CBrN [Pmmn, #59], cell parameters taken from CClN / HSE06+D3(BJ) / theoretical band gap 5.98 eV
In4CuO7 [C2/m] / HSE06 / theoretical band gap 0.00 eV
Sc$_{3}$IrRhPb [I4/mmm, #139], I4/mmm atomic arrangement with 100% mixed pairs / vdW-DF-cx / theoretical band gap 0.00 eV
Zr$_{3}$TiSe$_{8}$ [Imm2, #44] / N12 / theoretical band gap 0.00 eV
PbCdF$_{4}$ [C2/m, #12], cell parameters taken from PbCuF$_{4}$ / DD-r2SCANH / theoretical band gap 5.68 eV
Y$_{4}$SnAsS$_{2}$ [P2/m, #10] / HSE03 / theoretical band gap 0.00 eV
nitronium nitrate (N$_{2}$O$_{5}$) [P6$_{3}$/mmc, #194], P = 0.5 GPa / evGW@r2SCAN / theoretical band gap 7.24 eV
SnSi$_{7}$ [P-4m2, #115], cell parameters taken from GeSi$_{7}$ / LDA (remark: doubtful: the gap is so narrow that the bands may be crossed or inverted) / theoretical band gap 0.06 eV